Computed values

interstitial O near the SiO2/4H-SiC interfaces on both polar faces, 0.6 Å into the amorphous SiO2 from interface 2, the C face, (000-1), of 4H-SiC against SiO2, bonded to 1 C + 2 Si at charge +2, bonded to 2 Si at charge -2 by HSE06 (remark: one site in one model; a metastable level; this method missed its lab check) -> Franck–Condon level for -1 → -2 above the valence band top of 4H-SiC 3.39 eV, ionic relaxation energy in charge state -2 after a vertical transition from charge state -1 0.68 eV, Franck–Condon level for -2 → -1 above the valence band top of 4H-SiC 1.95 eV, ionic relaxation energy in charge state -1 after a vertical transition from charge state -2 0.75 eV, configuration coordinate displacement ΔQ for the -1/-2 transition 2.3 amu^½ Å